AlBrI2 (Cm, #8), neutral Al self-interstitial (Al_i), 36-atom cell; DFT-LDA (remark: doubtful: the moment doesn't fit the electron count, so bands are partly filled on this k-mesh); total spin moment per cell: 0.896 μ_B; max. atomic spin moment ms: 0.260 μ_B
Sr2RuPt3Ge4 (P-4m2, #115); r2SCAN meta-GGA; N(E) within ~0.4 eV of EF: 0.399 states/eV per atom
LiMgCl2Br (P2_1/m, #11), neutral vacancy on the Li sublattice (V_Li), 30-atom cell, from the pure elements; DFT (PBEsol) (remark: doubtful); defect formation energy: 4.51 eV
Ba2HgPSb (P-1, #2); HSE06 hybrid DFT; computed largest spacing between adjacent energy levels near the Fermi level: 0.771 eV; computed E_gap (HOMO-LUMO): 0.771 eV
ordered Sn0.5Ge0.5 (P6_3/mmc, #194); optB88-vdW; N(E) within ~0.2 eV of EF: 0.034 states/eV per atom
Ba2AgO4 (I4/mmm, #139); r2SCAN+rVV10 (remark: doubtful: it includes the strain energy of another functional's geometry); formation energy: -1.89 eV per atom
InAlAsSb (Pmn2_1, #31), (110) facet, 15.0 Å film; DFT-LDA; E_vac − E_CBM: 4.16 eV
PdS (P6_3/mmc, #194); rSCAN; N(E) within ~0.4 eV of EF: 0.557 states/eV per atom
Mg2Pb3S3Se2 (R3m, #160), (11-20) facet, 8.1 Å film; HISS+SOC (remark: doubtful: the cells may differ in a second way, such as a distortion that only some of them made, so their differences needn't come from the stated change); E_vac − E_CBM: 3.33 eV
Li2HfCl6 (R-3, #148); rVV10; lowest optical phonon frequency at Γ (imaginary shown as negative): 82.66 cm⁻¹
ZrAuCu (P-6m2, #187), (11-20) facet, 13.4 Å film; MS1 (remark: doubtful: it includes the strain energy of another functional's geometry); γ_surf: 1.97 J m⁻²
HfRhAl (Pnma, #62), In-for-Al substitution (In_Al), 1 in 8; DFT (PBEsol); N(E) within ~0.4 eV of EF: 0.502 states/eV per atom
MgYAu2 (Fm-3m), In substituting for Au, 1 in 16; OFR2 (remark: doubtful: it includes the strain energy of another functional's geometry); substitution energy E_sub: 0.73 eV
MgHf3N (R-3m, #166); HSE06 hybrid DFT; N(E) within ~0.4 eV of EF: 0.421 states/eV per atom
Mg3Hf2TiN6, (100)-cut slab, about 13 Å thick (on the ordered crystal's own axes); HSE06 hybrid DFT; IP: 4.46 eV
WTi2O6 (C222, #21), Sc-for-W substitution (Sc_W), 1 in 4; r2SCAN+D3(BJ)-ATM (remark: doubtful: it includes the strain energy of another functional's geometry); substitution energy E_sub: -6.44 eV
CuCr2Te4 (I4_1/amd, #141); v2-sregTM; N(E) within ~0.4 eV of EF: 0.298 states/eV per atom; spin polarisation near the Fermi level: 33.32 %; max. atomic spin moment ms: 3.007 μ_B; vs measured: CuCr2Te4 (spinel, Fd-3m): ordered moment = 1.982 μB (for Cr, 298 K, B site)
NiAg7 (Fmmm); EAM (force field); volume: 16.5 Å³ per atom
Lu2Ni2In (P4/mbm, #127), (100) facet, 10.8 Å film; HISS+SOC (remark: doubtful); N(E) within ~0.2 eV of EF: 0.378 states/eV per atom
LiZn2GaO4 (I-42m, #121), neutral Li-on-Zn antisite defect (Li_Zn), 32-atom cell; MS0 (remark: doubtful: the moment doesn't fit the electron count, so bands are partly filled on this k-mesh); total spin moment per cell: 0.542 μ_B; max. atomic spin moment ms: 0.075 μ_B
GaBi2 (I4/mmm, #139); DFT (PBEsol); N(E) within ~0.2 eV of EF: 0.518 states/eV per atom; average vF: 10.65 10⁵ m/s
CsCuCoS2 (I-4m2, #119), (100) facet, 5.7 Å film; DFT (PBEsol) (remark: doubtful); spin polarisation near the Fermi level: -12.60 %
Pt8PdCu2 (C2/m), (001) surface, 11.8 Å film; r2SCAN meta-GGA; γ_surf: 2.00 J m⁻²
InVO4 (Pnc2, #30), neutral In-on-vanadium antisite defect (In_V), 24-atom cell; DD-PBE0 (remark: doubtful); total spin moment per cell: 0.500 μ_B; max. atomic spin moment ms: 0.299 μ_B